1. (10$\bar{1}$4)-oriented MgCl$_2$ surface, ligand transfer Cl* + Hacac → acac* + HCl, which hands acac to a top Mg atom (originally bonded to 5 Cl), A = 1.56 nm² per surface cell: r2SCAN+rVV10 (remark: the saddle may be that of another motion) O-Mg separation at the saddle point (bond formed in the reaction) 1.97 angstrom, H-Cl separation at the saddle point (bond formed in the reaction) 1.29 angstrom, hydrogen-oxygen distance in the transition-state geometry, for the bond that breaks 3.33 angstrom, Cl-Mg interatomic distance at the saddle point, shorter of two bonds the reaction breaks 2.62 angstrom, Cl–Mg distance at the saddle point, longer of two bonds broken by the reaction 3.63 angstrom, lower bound on the imaginary frequency of the transition state 82 cm-1